Simulation summary

crystal; symmetry; case; functional; remark; result
OH-terminated SiO2(101) (α-cristobalite, single silanols, 4.9 OH nm⁻²); -; "etch step (*O)SiCl3 + HCl(g) → *OH + SiCl4(g) (HCl breaking the last Si-O back bond; once the site has reacted with 2 HCl), 1.63 nm² cell"; r2SCAN+rVV10; -; length of the new O-H bond in the product 0.97 Å
α-AlF3(11-20) slab; -; reaction AlBr* + F* + HBr(g) → AlBr2* + HF(g) at a top Al atom (originally bonded to 5 F), 1.39 nm² cell; r2SCAN+rVV10; "not checked against measurements; a state may be metastable"; reaction energy of the ligand's uptake 0.79 eV
gaseous GeH2(py); -; name: dihydrido(pyridine)germanium; binary-encounter-Bethe (BEB) theory on G0W0 levels//ωB97X-D3(BJ); not checked against measurements; "total electron-impact ionization cross section at 50 eV 17.8 Å²; total electron-impact ionization cross section at 70 eV 18.3 Å²; total electron-impact ionization cross section at 100 eV 17.4 Å²; total electron-impact ionization cross section at 200 eV 13.4 Å²; total electron-impact ionization cross section at 500 eV 7.68 Å²; total electron-impact ionization cross section at 1000 eV 4.62 Å²"
gas-phase ligand exchange B(CH3)3 + Si(CH3)3(N(CH3)2) → B(CH3)2(N(CH3)2) + Si(CH3)4; -; -; transition-state theory with Eckart tunneling on PW6B95-D3(BJ)//ωB97X-D3(BJ); not checked against measurements; "log10 of the rate constant in cm³ molecule⁻¹ s⁻¹ (100 °C, high-pressure limit) -36.8; log10 of the rate constant in cm³ molecule⁻¹ s⁻¹ (200 °C, high-pressure limit) -32.6; log10 of the rate constant in cm³ molecule⁻¹ s⁻¹ (300 °C, high-pressure limit) -29.8; log10 of the rate constant in cm³ molecule⁻¹ s⁻¹ (400 °C, high-pressure limit) -27.8"
V_O filled by one H in amorphous Sn-Zn-O, Sn:Zn = 2:1; -; mean over sites; DD-PBE0; "a learned potential made the glass; not checked against measurements"; lowest single-hop barrier (charge +1, H moves among the metals) 1.93 eV
rutile (titanium dioxide); -; Cu replacing Ti, net spin 2 μB at charge -1 and 1 μB at charge -2; DFT (r2SCAN); "depends on the cell's size; such barriers missed their lab check, and real ones can be far lower"; Marcus capture barrier (electron capture at charge -1) 0.34 eV
Mo(110), with half a layer of O in threefold hollows (2×1); -; one impact of a neutral 35 eV Ar atom, incident along the normal, aimed at a point 0.1 Å from the middle of the widest gap between the top atoms, on a line that passes 1.57 Å from Mo 0.1 Å below the top and 1.60 Å from Mo 0.1 Å below the top, slab at 0 K; r2SCAN molecular dynamics; "not checked against measurements; one trajectory, not a mean"; "kinetic energy of the reflected Ar 4.68 eV; share of its energy that the reflected Ar keeps 13.4 %; exit angle of the reflected Ar (from the normal) 11 degrees; scattering angle of the reflected Ar (from its incident direction) 169 degrees"
GaAs(110) with all Ga on-top sites singly occupied by OH and all As on-top sites by H; -; band of the symmetric C-H stretch of CH3 bonded to Si (3 modes per cell) at the reacting site after the step O-H* + SiMe3(NMe2) → O-SiMe3* + HNMe2, 1.4 nm² cell; rev-vdW-DF2; the product may have lower forms; mean length of the stretching bonds 1.104 Å
Zn-site-doped ZnSe (F-43m) with 6.9×10²⁰ Al atoms per cm³ (3.12% of that sublattice); -; periodic array of neutral dopants, at the undoped r2SCAN lattice, no spin-orbit coupling; HSE06 on r2SCAN geometries; not checked against measurements; "shift of the valence band edge on doping (aligned at the host's cores) -0.068 eV; spectral weight kept by the valence band edge 98 %; share of the valence band edge on Al 0.1 %; shift of the conduction band edge on doping (aligned at the host's cores) -0.131 eV; spectral weight kept by the conduction band edge 99 %; share of the conduction band edge on Al 2.1 %"
a-InGaZnO4; -; "O atom (bonded to 2 In, 1 Ga and 1 Zn; 2.59 Å from the defect) at an O vacancy (charge +2; the missing O was bonded to 2 Ga and 1 Zn; nearest metals Zn at 2.1 Å, Ga at 2.4 Å, Zn at 2.9 Å, Ga at 2.9 Å and In at 3.1 Å)"; DFT (r2SCAN); "not checked against measurements; a learned potential made the glass; without the cell's charged background, about 0.2 eV higher per unit of positive charge; with the core hole its sign may differ"; "initial-state O 1s binding-energy shift (relative to its element's mean in the defect-free film) 0.57 eV; initial-state O 1s binding-energy shift (relative to the same atom without the defect) 0.19 eV"
Ga_i point defect near the interface of a-HfO2 on a-In3GaZn2O8; -; 3.5 Å into the amorphous HfO2 from interface 1, bonded to 5 O at charge +3, bonded to 1 Hf + 3 O at charge +1; hybrid DFT (HSE06); "one site in one model; one charge is only metastable; not converged with the cell's size; this method missed its lab check"; "transition level above valence band of amorphous HfO2 (+3/+1) 3.29 eV; transition level below conduction band of amorphous HfO2 (+3/+1) 2.27 eV; transition level above valence band of amorphous In3GaZn2O8 (+2/+1) 2.27 eV; transition level below conduction band of amorphous In3GaZn2O8 (+2/+1) -0.01 eV; transition level above valence band of amorphous HfO2 (+2/+1) 2.72 eV; transition level below conduction band of amorphous HfO2 (+2/+1) 2.83 eV"
a single Pt adatom at a B step (with a triangular microfacet) of Ru(0001); -; -; DFT-PBEsol; the same calculation in r2SCAN+rVV10 missed its lab check on metal adatoms; adsorption energy at the step's foot, from the free atom (negative if bound) -6.666 eV
theta-aluminum oxide; -; Hf replacing Al, charge 0, spin 1/2, on the Al site with 6 O at a mean 1.93 Å, about Cs symmetry, nucleus: Al with 4 O at 1.76 to 1.79 Å, 3.0 Å from the atom with the most spin, mean of 2 alike; hybrid DFT (HSE06); -; "net spin on the atom (in its Voronoi cell) 0.087 electrons; net s spin on the atom (in its PAW sphere) 0.002 electrons; net p spin on the atom (in its PAW sphere) 0.009 electrons; net d spin on the atom (in its PAW sphere) 0.010 electrons"
amorphous In-Ga-Zn oxide (In:Ga:Zn = 2:1:3); -; nearest metal to an H on metal at an O vacancy holding two H (charge +2); HSE06 ΔSCF on r2SCAN geometries; "not checked against measurements; a learned potential made the glass; some sites include a lasting rearrangement of the glass"; scatter (1σ) of the core-level In 3d binding-energy shift (over 4 sites where that is In) 0.14 eV
trigonal ditantalum nitride; P-3m1, No. 164; random distribution of W on the Ta sublattice, 12.1 per 100 lattice sites, or 18% of the Ta sites; DFT-PBEsol; -; "root-mean-square displacement of the atoms from their lattice sites 0.04 Å; largest principal strain against the perfect crystal at equal volume (in any cell, uncertain by up to 2 points) 0.6 %"
bixbyite indium(III) oxide; -; pair made of Hf replacing In and an O-site vacancy, on the In site with 6 O neighbours at a mean 2.19 Å, net spin 1 μB at charge +2 and 0 μB at charge +1; hybrid DFT (HSE06); "the pair isn't bound at some charges; from an extrapolated curve; such barriers missed their lab check, and real ones can be far lower"; "classical capture barrier from the configuration-coordinate curves (electron capture at charge +2) 0.05 eV; Marcus capture barrier (electron capture at charge +2) 0.07 eV"
diffusion of the pair of substitutional P and a vacancy on Ni sites along the Σ3 (111)[1-10] symmetric tilt grain boundary in CsCl-type NiAl; -; -; RPBE; "not checked against measurements; a path might leave an antisite behind; a lower path may exist"; "migration barrier (along [1-10]) 1.77 eV; migration barrier (along [11-2]) 1.77 eV; migration barrier in the easiest direction minus the bulk's -0.04 eV; migration barrier in the easiest direction minus the bulk's, plus the segregation energy -1.39 eV"
elementary step *CH3CH(CH3)OH → *CH3CH(CH2)OH + *H on Rh(111) in the presence of 1.9 adsorbed MeCp per nm²; -; 1.57 nm² cell; harmonic transition-state theory on rev-vdW-DF2; "this method missed its lab check on clean surfaces' barriers; may be too fast, as any rise to the separated fragments isn't counted"; "log10 of the forward rate constant in s⁻¹ (200 °C) 6.0; log10 of the forward rate constant in s⁻¹ (300 °C) 7.1; log10 of the forward rate constant in s⁻¹ (400 °C) 7.9"
polar orthorhombic (Pca21) HfO2 with N on 3.12% of the anion sites and compensating vacancies on 1.56% of the O sites; -; (111) film at +2% biaxial strain, Hf32O61N2 cell, lowest unconstrained path found for polarization reversal in 32 formula units; DFT-PBEsol; not checked against measurements; switching barrier 33.6 meV per formula unit
elementary step Ni(CO)4* ⟶ Ni(CO)3* + CO* on NiSi2(111) (Si termination) precovered with 5.2 CO/nm²; -; 1.15 nm² cell; harmonic transition-state theory on optB88-vdW//rev-vdW-DF2; "the same calculation in rev-vdW-DF2 missed its lab check on clean surfaces' barriers; the surface itself rearranges; any barrier to entering the layer is left out; may be too fast, as any rise to the separated fragments isn't counted"; log10 of the reaction probability per collision from the gas (300 °C, if the layer doesn't block it) -3.5
wurtzite GaN with Mg on 18.8% of the cation sites and compensating vacancies on 6.25% of the N sites; -; stress-free, one quasi-random Ga39Mg9N45 cell, uniform polarization reversal through the layered hexagonal structure; DFT-PBEsol; "not checked against measurements; a structure has almost no gap, so the k-mesh may be too coarse"; "switching barrier 302.1 meV per formula unit; energy of the reversed state relative to the start, with the dopants left in place 4.5 meV per formula unit"
amorphous In-Ga-Zn-O (In:Ga:Zn = 2:1:1); -; "O atom (bonded to 4 In; 2.86 Å from the defect) at an O vacancy holding two H (charge 0; as two H on metals; the missing O was bonded to 1 In, 2 Ga and 1 Zn; nearest metals Ga at 1.7 Å, Zn at 1.8 Å, In at 2.2 Å, Ga at 3.1 Å and In at 3.7 Å)"; HSE06 on r2SCAN geometries; "such values missed their lab check; a learned potential made the glass"; quadrupole coupling C_Q of ¹⁷O -3.44 MHz
wurtzite Al0.67Sc0.33N with Ca on 8.33% of the cation sites and Ti on 8.33% of the cation sites; -; stress-free, one quasi-random Al24Sc16Ti4Ca4N48 cell; DFT (r2SCAN); the same calculation in r2SCAN+rVV10 missed its lab check; "optical permittivity perpendicular to c 5.40; optical permittivity along c 5.68"
GaN(10-10) surface without adsorbates; -; "reaction NH2N(CH3)2(g) → NH2* + N(CH3)2* (dissociative adsorption; NH2 goes to the N atom and N(CH3)2 to the Ga atom) at two top atoms that face each other across a trough (bare Ga and bare N), 1.32 nm² cell"; r2SCAN+rVV10; not checked against measurements; "adsorption energy before reaction (negative if bound) -2.32 eV; reaction energy (from the separated reactants to the product) -1.59 eV"